DFT results

| formula | case | method | remark | migration energy of the Co–vacancy pair on Rh sites along [-101] [eV] | migration energy of the Co–vacancy pair on Rh sites along [1-21] [eV] |
|---|---|---|---|---|---|
| Co diffusion along the Rh(111)/Ti-terminated TiN(111) coincidence interface | matched at 16:13 surface cells, rotated by 13.9°, TiN strained by -0.4% and -0.4% | RPBE | the same calculation in r2SCAN missed its lab check; an idealized interface | 1.59 | 1.59 |